Within hybrid DFT (HSE06), the Co(Si) defect in N0.5714Si0.4286 glass (mean over sites) (remark: this method missed its lab check in oxides; a learned potential made the glass) is found to have a vertical level above valence band (charge -3 to -2) of 2.98 eV and a vertical level below conduction band (charge -3 to -2) of 1.20 eV.
The Co(Hf) defect in Hf33.33O66.67 glass (mean over sites) was studied in hybrid DFT (HSE06) (remark: this method missed its lab check; a learned potential made the glass), where its vertical level above valence band (charge -1 to -2) equals 3.26 eV and its vertical level below conduction band (charge -1 to -2) equals 2.35 eV.